Mn3Ir [P63/mmc], (0001) surface; DFT (r2SCAN); work function Φ: 4.56 eV
Nb2OsB2 [P4/mnc], (212) surface; DFT (r2SCAN); work function Φ: 4.34 eV